{"compound": "missing O atom near the interface of SiO2 with 4H-SiC(11-20)", "system": "1.2 Å into the amorphous SiO2 from interface 1, total charge 0, reaction: Si-Si + H2 → Si-H + H-Si", "method": "HISS + transition-state theory with a kT/h prefactor", "remark": "one path at one site in one model; not checked against measurements", "base-10 logarithm of the zero-point-corrected forward rate in s⁻¹ at 125 °C": -9.7, "base-10 logarithm of the zero-point-corrected forward rate in s⁻¹ at 400 °C": -0.2, "log10 of the ZPE-corrected reverse rate constant in s⁻¹ at 125 °C": -16.1, "log10 of the ZPE-corrected reverse rate constant in s⁻¹ at 400 °C": -4.0}
{"compound": "α-alumina", "space_group": "R-3c", "system": "zinc–zirconium complex (Zn(Al)–Zr(Al)), charge 0, atom: O with 2 Al at 1.84 Å, 1 Zr at 2.07 Å and 1 Zn at 2.30 Å, 2.1 Å from the defect", "method": "PBEsol ΔSCF on r2SCAN geometries", "remark": "such values missed their lab check", "O 1s XPS chemical shift relative to the defect-free host [eV]": -0.47}
{"compound": "cubic indium phosphide", "space_group": "F-43m", "system": "boron–hydrogen complex (B(In)–H(i)), charge -1, C3v symmetry, local vibrational mode: the 2nd highest of 7 found about its light atoms, a bend or wag of H across its bond to B, 2-fold degenerate", "method": "RPBE at r2SCAN's lattice", "remark": "the defect has a further local mode, which wasn't calculated", "harmonic vibrational frequency (64-site supercell, single k-point) [cm⁻¹]": 945}
{"compound": "reconstructed, unterminated β-Si3N4(0001) slab", "system": "one impact of a neutral 25 eV Ar atom, impacting along the normal, with in-plane distances of 0.67 Å from N (0.5 Å below the surface top) and 1.64 Å from Si (0.9 Å below the surface top), at 0 K", "method": "r2SCAN molecular dynamics", "remark": "not checked against measurements; one trajectory, not a mean", "final translational energy E_f of scattered Ar [eV]": 3.43, "ratio of outgoing to incoming kinetic energy for scattered argon [%]": 13.7, "angle of reflection θr of Ar relative to the normal [°]": 27, "angular deflection of the scattered argon from its initial direction [°]": 153}
{"compound": "wurtzite ZnO co-doped with Li (25% of cation sites) and In (25% of cation sites)", "system": "zero stress, single Zn24Li12In12O48 SQS, homogeneous polarization switching via the nonpolar h-BN-like phase", "method": "r2SCAN+rVV10", "VTS per cation [Å3]": 23.56, "ratio of lattice constants c/a at the transition state": 1.284, "calculated Eg (at the transition state) [eV]": 0.69}
{"compound": "amorphous InZnO_x (In/Zn = 1/2)", "system": "nearest metal to an H on metal at interstitial H (charge -1)", "method": "HSE06 on r2SCAN geometries", "remark": "such values missed their lab check; a learned potential made the glass; some sites may ionize in a larger cell; some sites aren't minima in HSE06; some sites include a lasting rearrangement of the glass; most sites probably have a lower form", "absolute ⁶⁷Zn C_Q (mean of 24 sites where that metal is Zn) [MHz]": 19.4, "smallest absolute ⁶⁷Zn quadrupole coupling constant C_Q among 24 sites occupied by Zn [MHz]": 8.5, "⁶⁷Zn NMR quadrupolar coupling magnitude abs(C_Q), highest of 24 Zn sites [MHz]": 33.2, "spread (1 s.d.) in the absolute value of the nuclear quadrupole coupling constant C_Q of ⁶⁷Zn among 24 sites where the atom is zinc [MHz]": 6.9, "average of abs(C_Q) for zinc-67 over the 15 sites where it is bound to 3 O and 1 H [MHz]": 21.1, "average of abs(C_Q) for zinc-67 over the 9 sites where it is bound to 4 O and 1 H [MHz]": 16.6}
{"compound": "CoCp2 adsorbed on hydroxylated bixbyite In2O3(111), with 3.4 bridging OH per nm²", "system": "adsorbed without dissociation, 0.56/nm²", "method": "r2SCAN+rVV10", "remark": "the gap nearly closes, so it's sensitive to the cell and method", "nonlocal dispersion contribution to the adsorption energy [eV]": -0.54}
{"compound": "decomposition of SiHCl3* to SiCl3* + H* over silicon-terminated Mo3Si(110) with preadsorbed iodine (5.9 atoms/nm²)", "system": "A = 1.35 nm²", "method": "harmonic transition-state theory on optB88-vdW//rev-vdW-DF2", "remark": "the same calculation in rev-vdW-DF2 missed its lab check on clean surfaces' barriers; the barrier may be too high, as the path starts above the reactants' lowest state; the layer rearranges into a higher form than its reference, and a lower one may exist; may be too fast, as any rise to the separated fragments isn't counted", "lg(k_fwd/s⁻¹) at 200 °C": -6.1, "lg(k_fwd/s⁻¹) at 300 °C": -3.0, "lg(k_fwd/s⁻¹) at 400 °C": -0.8, "log10(reaction probability per collision from the gas) at 300 °C, site blocking by the layer ignored": -15.7}
{"compound": "Ru(0001), with a quarter layer of O in hcp hollows (2×2)", "system": "band of the Al-C stretch of CH3 bonded to Al and Ru (mixed with the Al-O stretch of O bonded to Al and three Ru; the higher in wavenumber of 2 such; one mode per cell) at the reacting site after the step AlMe3 → AlMe2* + Me*, 1.0 nm² cell", "method": "DFT-PBEsol", "remark": "such values missed their lab check in r2SCAN+rVV10; the product may have lower forms", "harmonic vibrational wavenumber ν̃ [cm⁻¹]": 551}
{"compound": "pristine (001) facet of monoclinic-phase ZrO2", "system": "ordered monolayer of the sulfonic acid C12H26O3S (R-SO3H → RSO3* + H*, R = dodecyl, H* on a surface anion), 2.48 × 10¹⁴ molecules/cm², 2 per cell", "method": "BEEF-vdW on rev-vdW-DF2 geometries", "remark": "this kind of calculation missed its lab check; such changes were mostly too negative; the surface may rebuild to a lower form; includes a rearrangement of the surface", "work function shift relative to the uncoated surface, from the vacuum potential step in the absence of band bending [eV]": -0.97}
{"compound": "ferroelectric orthorhombic hafnium oxide", "system": "gadolinium at the hafnium position (Gd(Hf))", "method": "DD-RSH-CAM", "remark": "this method missed its lab check; 4f levels left out", "(+1/-1) transition level below the conduction band [eV]": 5.73}
{"compound": "first transition state in AlN etching by aqueous HF with H3O⁺, modeled as Al-N bond breaking in the Al(NH2)2(NH3)-NHAl(NH2)2(NH3) cluster", "system": "3 further explicit waters, etchant at 1 mol/L, its parts already together, a path on which the metal first binds the new group; at this point: Al-F forms", "method": "B3LYP-D4/C-PCM", "Al-N bond distance (bond to the leaving group) [Å]": 1.951, "imag. freq. (abs. value) [cm⁻¹]": 109, "internuclear distance of the nascent Al–F bond [Å]": 2.866, "angle of the bond being formed to the leaving-group bond [°]": 86}
{"compound": "Cl⁻ attack on an In(OH)2(H2O)-OIn(OH)2(H2O) cluster representing In2O3 with In–O bond rupture in aqueous medium", "system": "3 added explicit waters, c(etchant) = 1 mol/L, via initial addition of the new group to the metal", "method": "r2SCAN-D4/SMD//B3LYP-D4", "remark": "this method missed its lab check; a structure keeps a stray imaginary mode; includes the metal's uptake of water; the metal may hold too few waters; forms with a further bridge, which can be much lower, were left out", "ΔG of the product complex vs. separated reactants (25 °C) [kJ mol⁻¹]": -46.1}
{"compound": "glassy HfAl2O5", "system": "reaction Hf-O + NH3 → Hf-NH2 + H-O of one molecule with one Hf-O bond, at one representative 2.12 Å Hf–O bond, attacked Hf coordinated by 6 O, leaving O by 2 Al and 1 Hf at 117° and 132° to that bond", "method": "r2SCAN+rVV10", "remark": "barely checked against measurements; a learned potential made the glass; other bonds change too; probably about 0.2 eV too low, to judge by coupled cluster on molecules; the search is unsure in glasses with a metal; includes the molecule's move from another atom, where it may react more easily; the attacked bond doesn't fully break", "barrier height from the molecule's lowest-energy configuration adjacent to the bond [eV]": 2.07}
{"compound": "thermal atomic layer deposition of Al3Ta from sequential pulses of TaF5, Al(N(CH3)2)3 and H2 on the Al-terminated Al3Ta(110) surface", "system": "doses: 10 Pa for 2 s then 100 Pa for 10 s then 100 Pa for 10 s, with 5 s purges", "method": "a mean-field microkinetic model on r2SCAN+rVV10//rev-vdW-DF2 (worse than guessing on published processes)", "remark": "this model missed its lab check; saturation is unsure, as dense layers rebuild the surface; growth, off the film's composition, with solid AlF3 favoured; the co-reactant alone keeps depositing its own metal; the cycles swing, perhaps falsely, and their mean is taken", "net growth per cycle of aluminum at a deposition temperature of 400 °C [atoms/nm²]": 16}
{"compound": "hexagonal gallium nitride", "system": "magnesium–vacancy complex (Mg(Ga)–v(Ga)), net spin moment: 2 μB for charge -2, 1 μB for charge -3", "method": "DD-r2SCAN", "remark": "the pair isn't bound at some charges; such values missed their lab check", "emission linewidth at 0 K for hole capture by the -3 charge state [eV]": 0.39}
{"compound": "HZO (HfZrO4)", "space_group": "Pc", "system": "tungsten–vacancy complex (W(Hf)–v(Hf)), polar orthorhombic phase, Hf and Zr in alternate (001) planes, charge -3, spin 1/2, about C1 symmetry, nucleus: Zr with 7 O at 2.03 to 2.26 Å, 3.42 Å from the atom with the most spin", "method": "DD-PBE0 on HSE06 geometries", "remark": "hardly checked against measurements for such a metal; the isotropic part is numerically unsure by about 3 MHz; the isotropic part lacks core polarization", "isotropic ⁹¹Zr HFCC [MHz]": -7.54}
{"compound": "substitutional Nb on the Zr site in amorphous Cu50Zr50", "system": "mean value over the sites sampled", "method": "PBEsol on r2SCAN geometries", "remark": "not checked against measurements; a learned potential made the glass; only 1 site gave a value; sites were chosen for an easy hop of the host's atom", "energy gained on bringing a Zr vacancy from far away to a neighbouring site [eV]": -0.36, "vacancy exchange barrier with a neighboring Zr vacancy [eV]": 0.47}
{"compound": "alpha-cristobalite SiO2 (101) surface carrying 4.9 × 10¹⁴ single silanols/cm²", "system": "band of the Si-O stretch of OH bonded to Si (the lower in wavenumber of 2 such; 2 modes per cell) at the reacting site after the step O-H* + Mo(NMe2)4 → O-Mo(NMe2)3* + HNMe2, simulation cell of 1.6 nm²", "method": "r2SCAN+rVV10", "remark": "such values missed their lab check in r2SCAN+rVV10; the product may have lower forms", "intensity-weighted band centre (harmonic) [cm⁻¹]": 908, "harmonic frequency with H replaced by D [cm⁻¹]": 913}
{"compound": "amorphous In-Ga-Zn oxide (In:Ga:Zn = 10:1:1)", "system": "In atom (bonded to 6 O; 3.85 Å from the defect) (the lower in coupling of 2 such) at an O vacancy (charge +2; the missing O was bonded to 2 In and 1 Zn; nearest metals Zn at 1.7 Å, In at 2.5 Å, In at 2.6 Å, In at 3.4 Å and In at 3.5 Å)", "method": "DFT-r2SCAN", "remark": "such values missed their lab check, which had only other elements; a learned potential made the glass; the sign means little, as η is near 1", "indium-115 quadrupolar coupling C_Q [MHz]": 130, "asymmetry parameter η of the electric field gradient tensor": 0.96}
{"compound": "A-type lanthanum oxide", "system": "aluminum–aluminum complex (Al(La)–Al(La)), q = +1, S = 1/2, approximately C1 symmetry", "method": "DD-PBE0 on HSE06 geometries", "net unpaired spin on all aluminum atoms combined [electrons]": 0.00, "net unpaired spin on all lanthanum atoms combined [electrons]": -0.01, "net unpaired spin on all oxygen atoms combined [electrons]": 1.01}
{"compound": "rutile titanium dioxide", "space_group": "P4_2/mnm", "system": "nickel at the titanium position (Ni(Ti)), net spin moment: 0 μB for charge 0, 1 μB for charge -1", "method": "DFT-r2SCAN", "remark": "the same atoms are lower as another defect; the spin is unsure; a lower electronic state was found; depends on the cell's size; such barriers missed their lab check, and real ones can be far lower", "Eb (Marcus), electron capture, q = 0 [eV]": 0.35}
{"compound": "Ge(111) surface with each topmost Ge atom bonded to one F atom", "system": "etch step (*Ge)GeF3 + H2O(g) → *GeH + GeF3(OH)(g) (H2O breaking the last Ge-Ge back bond; once the site has reacted with 2 F2), in-plane cell area of 1.25 nm²", "method": "r2SCAN+rVV10", "remark": "an adsorbed atom starts beneath the surface; may include the relief of strain in an etched pit; other bonds change too", "zero-point correction ΔE_ZPE to the energy of reaction from isolated reactants to isolated products [eV]": -0.04}
{"compound": "amorphous GaZnO_x (Ga/Zn = 1/2)", "system": "O atom (bonded to 1 Ga and 2 Zn at 1.83 to 1.85 Å), pristine structure from quench run 7", "method": "DFT-r2SCAN", "remark": "such values missed their lab check; a learned potential made the glass", "oxygen-17 quadrupolar coupling C_Q [MHz]": 5.44, "asymmetry parameter η of the electric field gradient tensor": 0.32}
{"compound": "bare Al(111)", "system": "ordered monolayer of the thiol C18H38S (R-SH → RS* + ½ H2, R = octadecyl), 4.15 molecules per nm², 2 per cell", "method": "r2SCAN+rVV10 on rev-vdW-DF2 geometries", "remark": "not checked against measurements", "work function Φ of the uncoated substrate [eV]": 4.15}
{"compound": "gas-phase reaction RhF3 + NH3 → RhF2(NH2) + HF", "method": "CCSD(T)//ωB97M-V", "remark": "not checked against measurements; the saddle lies below the separated products; the program warned about an electronic state; the reactants first form a complex; the barrier from the reactants' complex may be much higher", "one-step activation enthalpy at 298 K relative to the separated reactants [kJ mol⁻¹]": -68.1}
{"compound": "bare rutile GeO2(110)", "system": "ordered monolayer of the carboxylic acid C11H5F17O2 (R-COOH → RCOO* + H*, R = 1H,1H,2H,2H-perfluorodecyl, H* on a surface anion), 3.74 molecules per nm², 2 per cell", "method": "rev-vdW-DF2", "remark": "sensitive to the slab's thickness", "N_gauche in the tails [per cell]": 1, "average number of bonds between adsorbate and surface, Nb [per molecule]": 1.5, "mean bond length between adsorbate O and surface Ge [Å]": 2.01}
{"compound": "amorphous GaZnO_x (Ga/Zn = 5/1)", "system": "Zn atom (bonded to 5 O; to 4 O without the defect; 2.58 Å from the defect) at an O vacancy holding two H (charge +2; as one H on metal and a hydroxyl; the missing O was bonded to 3 Ga; nearest metals Ga at 1.8 Å, Ga at 1.8 Å, Ga at 2.5 Å, Ga at 3.3 Å and Ga at 3.4 Å)", "method": "DFT-r2SCAN", "remark": "not checked against measurements; a learned potential made the glass; without the cell's charged background, about 0.2 eV higher per unit of positive charge; with the core hole its sign may differ", "initial-state chemical shift of the Zn 1s binding energy from its mean in the defect-free film [eV]": 0.58, "initial-state Zn 1s core-level binding energy shift relative to the same atom in the defect-free structure [eV]": 0.51}
{"compound": "Y atom inserted into amorphous Si2N2O", "system": "q = +1, cell-to-cell mean", "method": "DFT-r2SCAN", "remark": "a learned potential made the glass", "Bader charge on the yttrium (Y) atom at the migration transition state [e]": 2.12, "total magnetic moment at the transition state of migration [μ_B]": 0.0, "minimum Y–neighbour separation at the saddle point of the migration path [Å]": 2.13, "strain energy of the glass at the transition state of migration [eV]": 7.64}
{"compound": "stepped Mo(321) with one Mo atom at a depth of 4.0 Å replaced by Nb", "method": "BEEF-vdW on rescaled rev-vdW-DF2 geometries", "remark": "the same calculation in rev-vdW-DF2 missed its lab check on pure metals", "substitution energy of Nb for Mo relative to bulk Nb and bulk Mo [eV]": -0.37}
{"compound": "amorphous MgAl2O4", "system": "one Ne atom", "method": "r2SCAN+rVV10", "remark": "not checked against measurements; a learned potential made the glass", "E(host + gas) − E(host) − E(free gas) at the most stable site (median of 5 cells) [eV]": 0.27, "ΔE_sol with ZPE (most stable site, relative to the free gas, < 0 if bound, median of 5 cells) [eV]": 0.30}
{"compound": "hexagonal niobium nitride (NbN)", "space_group": "P-6m2", "system": "vacancy-mediated bismuth diffusion, substitutional on the N site, paired with a N vacancy, chemical potentials limited by the elemental phases or spontaneous vacancy formation, competing compounds neglected", "method": "RPBE on r2SCAN geometries", "remark": "the same calculation in r2SCAN missed its lab check; an upper bound; diffusion in real samples may be far faster", "Ea for diffusion, equilibrium cv, Nb-rich [eV]": 5.01, "Ea for diffusion, equilibrium cv, N-rich [eV]": 6.92}